Calculated properties

| Formula | Space group | System | Method | Remark | Result |
|---|---|---|---|---|---|
| gallium nitride | - | B on the Ga site, neutral | HSE06 | from a small supercell, whose images affect the defect strongly | on-site IFC of B (softest axis) 16.8 eV/Å²; intermediate principal value of the onsite force-constant tensor Φii of the boron atom 16.9 eV/Å²; maximum principal value of the onsite force-constant tensor Φii of the boron atom 16.9 eV/Å² |
| one Ne atom on free-standing graphene with a divacancy | - | - | RPBE-D3(0) on r2SCAN+rVV10 geometries | r2SCAN+rVV10 missed its lab check on the few such cases measured; partly strain, at r2SCAN+rVV10's lattice constant | permeation transition-state energy relative to the gas phase 6.33 eV; energy difference between the permeation transition state and the physisorbed state 6.36 eV |
| amorphous InGaZnO4 (cooled at 3 K/ps) | - | O atom (bonded to 1 In, 1 Ga and 2 Zn; 2.89 Å from the defect) at an O vacancy holding one H (charge +1; as H on metal; the missing O was bonded to 2 Ga and 1 Zn; nearest metals Ga at 1.7 Å, Zn at 1.8 Å, Ga at 2.1 Å, Zn at 3.6 Å and In at 3.6 Å) | r²SCAN | not checked against measurements; a learned potential made the glass; includes a lasting rearrangement of the glass; without the cell's charged background, about 0.2 eV higher per unit of positive charge; with the core hole its sign may differ | initial-state O 1s core-level shift (CLS) from the mean O binding energy in the defect-free film 0.30 eV; ΔEB(O 1s, initial state) with respect to the same site in the defect-free cell -0.11 eV |
| Ru(0001) (clean surface) | - | reaction [C2H3O2]* + Ru(dmpd)2 → dmpd* + [C2H3O2]Ru(dmpd)* (Ru(dmpd)2 = bis(2,4-dimethylpentadienyl)ruthenium) at a full inhibitor layer of acetic acid (bound by AcOH → C2H3O2* + ½ H2; 7.6 per nm²), 1.57 nm² cell, gas at 10 Pa | transition-state theory on r2SCAN+rVV10 | not checked against measurements; a surface atom is drawn up, over an unknown barrier; from a constrained structure, not a true saddle; its electronic state is in doubt; with estimated vibrations | log10 of the first-order pre-exponential factor for reaction of the adsorbed species in s⁻¹ at 250 °C 12.3; decadic logarithm of the rate coefficient in s⁻¹ for reaction out of the adsorbed state at 250 °C -66.5 |
| O–Bi pair (neutral atoms, isolated) | - | lowest electronic state found, relative to the separate atoms | scalar-relativistic MP2 | not checked against measurements; lacks spin-orbit coupling, which matters here | interatomic potential at 1.5 Å 1.899 eV; interatomic potential at 1.6 Å -1.201 eV; interatomic potential at 1.8 Å -3.747 eV |
| rutile GeO2 | P42/mnm | As migration by the interstitial mechanism, path: the lowest for long-range travel along one line, charge +3 | r²SCAN | a rival form or path lies close; not checked against measurements | diffusion barrier at -1.5% volume change under isotropic (hydrostatic) strain 1.954 eV; diffusion barrier at +1.5% volume change under isotropic (hydrostatic) strain 1.841 eV; Em at +2% biaxial (001) in-plane strain 1.254 eV; activation energy for migration in the most favorable orientation, uniaxially stressed along [100] to -1% strain 1.914 eV; activation energy for migration in the most favorable orientation, uniaxially stressed along [100] to +1% strain 1.767 eV |
| Si(100)-2×1:H, with a single H on every dimer atom | - | reaction BCl3 → BCl2* + Cl*, 1.18 nm² cell, gas at 10 Pa | transition-state theory on optB88-vdW//r2SCAN+rVV10 | r2SCAN+rVV10 missed its lab check on sticking probabilities; with estimated vibrations | log10(r_net / s⁻¹) per site at 150 °C, competing reactions neglected -17.3; log10(r_net / s⁻¹) per site at 250 °C, competing reactions neglected -14.0; log10(r_net / s⁻¹) per site at 350 °C, competing reactions neglected -11.7; log10(r_net / s⁻¹) per site at 450 °C, competing reactions neglected -10.8 |
| fluorinated α-Al2O3(0001), θ(F) = 10.2 nm⁻² | - | reaction Al* + 3 F* + 3 SiBr4(g) → Al vacancy + AlBr3(g) + 3 SiFBr3(g) at a top Al atom (originally bonded to 3 F and 3 O), in a rebuilt form of the surface, 1.37 nm² cell | r2SCAN+rVV10 | this method missed its lab check on which materials etch; the starting site has a lower form; the surface has many rebuilt forms, and lower ones may exist | overall reaction energy per atom removed 3.75 eV |